First-principles data

Q: What does DFT (r2SCAN) give for vanadium substituting for Cr (next to 4 Cr and 4 Ti) in TiCr2Mn (space group F-43m) (substitution level 1/16)?
A: The substitutional energy is -0.2 eV.

Q: What does r2SCAN+D3(BJ)-ATM give for ordered Sc3Sn0.5Ge0.5S2 (space group C2/m)?
A: The electronic density of states near the Fermi level (within about 0.4 eV) is 0.504 states/eV per atom.

Q: What does Stillinger-Weber (force field) give for Cd6TeS4Se (space group Cm)?
A: The GH is 34.24 GPa, the Young's modulus (Voigt–Reuss–Hill average) is 85.43 GPa, the ω_max(Γ) of the simulation cell is 370.6 cm⁻¹, the formation energy referenced to the Cm phases of Cd6S5Se and Cd6Te5Se is 20.03 meV/atom, the Hill-averaged Poisson ratio is 0.247 and the vL (polycrystal) is 4.416 km/s.

Task: estimate the BLYP result for ordered Mg0.75Zn0.25Pt (space group Fmmm).
Answer: electronic density of states near the Fermi level (within about 0.4 eV) 0.212 states/eV per atom

Q: What does r2SCAN+rVV10 give for YNiF5 (space group C2/c) (remark: not the ground state; doubtful)?
A: The effective mass of electrons is 3.60 m_0.

Task: estimate the N12-SX result for the (1 1 0) BaSrSi surface (space group F-43m) (t_film = 5.5 Å).
Answer: ionization potential 2.3 eV

Q: What does DFT (r2SCAN) give for a neutral V_W center (site 1 of 7) in Ta4NbW11 (space group P-4m2) (32-atom host supercell)?
A: The average outward displacement of the defect's nearest neighbors is -0.028 angstrom and the displacement d_max of the most displaced host atom is 0.113 angstrom.

Task: estimate the BEEF-vdW result for a neutral N interstitial in NbCuAl2 (space group P4/mmm) (32-atom cell, from the pure elements) (remark: doubtful: it includes the strain energy of another functional's geometry).
Answer: defect formation enthalpy ΔHf 0.6 eV